compound, case, method, remark, result
(314̄2) twin boundary of TaN with the WC structure, -, r2SCAN meta-GGA, not checked against measurements; a lower structure may exist, "grain boundary formation energy 3.222 J/m2; excess volume divided by interface area, δV 0.65 Å"
α-cristobalite SiO₂(101) with 4.9 Q³ silanols/nm², "C atom (bonded to 3 H and C; one of 5 alike) of intact adsorbed Ta(OEt)5, coverage 0.61 × 10¹⁴ cm⁻²", r²SCAN ΔSCF on r²SCAN+rVV10 geometries, not checked against measurements, core-level C 1s binding-energy shift (relative to C bonded to 3 H and C in gaseous Ta(OEt)5) -0.32 eV; initial-state part of the C 1s shift (relative to C bonded to 3 H and C in gaseous Ta(OEt)5) 0.39 eV; final-state (screening) part of the C 1s shift (relative to C bonded to 3 H and C in gaseous Ta(OEt)5) -0.71 eV
gaseous NbF4(NHMe)⁻, "doublet, anion of: tetrafluoro(methylamido)niobium", ωB97X-D3(BJ), -, maximum F–Nb–N valence angle 113 deg
pristine Ru(0001), "reaction [C4H10O3P]H* + Hf(MeCp)2Me(OMe) → [C4H10O3P]Hf(MeCp)2(OMe)* + CH4 (Hf(MeCp)2Me(OMe) = methoxo(methyl)bis(methylcyclopentadienyl)hafnium) at a full inhibitor layer of butylphosphonic acid (bound by BuPO3H2 → PC4H10O3* + ½ H2; 5.7 per nm²), less one molecule per cell,, cell footprint 1.57 nm²", rev-vdW-DF2//r²SCAN+rVV10, "not checked against measurements; from a constrained structure, not a true saddle; the reference layer relaxed to a lower form", TS energy relative to separated reactants 3.44 eV; surface reaction barrier starting from the adsorbed state 4.16 eV
amorphous Al₂O₃ with 7.2 OH/nm², "1-octanethiol adsorbed, 2.22 nm² surface unit cell, gas-phase pressure of 10 Pa", transition-state theory on r²SCAN+rVV10, not checked against measurements; one patch of a glass that a learned potential made; the slab has a lower form, "log10 of the equilibrium site occupancy (fraction of sites) by the intact molecule at 250 °C, neglecting reactions -3.6"
gaseous SnCl4, name: tin tetrachloride, r²SCAN-D4//ωB97X-D3(BJ), not checked against measurements, vertical IP 11.23 eV; adiabatic ionization energy 11.00 eV; VEA 1.37 eV; adiabatic electron affinity 2.59 eV; vertical electron detachment energy of the anion 3.67 eV
low-density a-InGaZnO₄ (4.75 g/cm³) with interstitial H, realization no. 6 of the 168-atom cell, r2SCAN meta-GGA, "a learned potential made the glass; the activation energy is too high, to judge by measurements", "long-range migration barrier from the lowest-energy site, charge state +1 1.47 eV"
a-InZnO (In:Zn = 1:2), "O atom (bonded to 3 In and 1 Zn; 2.97 Å from the defect) at an O vacancy holding one H (charge +1; as H on metal; the missing O was bonded to 4 In; nearest metals In at 1.9 Å, In at 2.2 Å, In at 2.5 Å, Zn at 2.9 Å and In at 2.9 Å)", r2SCAN meta-GGA, such values missed their lab check; a learned potential made the glass, ¹⁷O NMR quadrupolar coupling parameter C_Q 2.60 MHz; quadrupolar asymmetry parameter ηQ 0.52